DFT results

alpha-gallium oxide, Si on the O site
functional: DD-RSH-CAM
remark: the host's gap may be too wide
transition level above valence band (+4/+2): 4.63 eV
transition level below conduction band (+4/+2): 1.27 eV

In₃AlAs₄ (P-43m), Ti on the In site, an ordered alloy
functional: HSE
remark: spin-orbit coupling matters here, and is left out; less sure for a partly filled d or f shell; this method missed its lab check
transition level above valence band (+1/0): 0.37 eV
transition level below conduction band (+1/0): 0.66 eV

4H-silicon carbide, C-site vacancy, on the quasi-cubic site of C, net spin 0 μB at charge +2 and 1 μB at charge +1
functional: DD-r²SCAN
transition level above valence band (+2/+1): 1.76 eV
transition level below conduction band (+2/+1): 1.74 eV

tetragonal hafnium oxide, N on the O site
functional: r²SCAN with HSE06 band edges
remark: an unsure finite-size correction; a charge may not be stable; the host's gap may be too narrow; this method missed its lab check
transition level above valence band (+5/+4): 1.73 eV
transition level below conduction band (+5/+4): 4.63 eV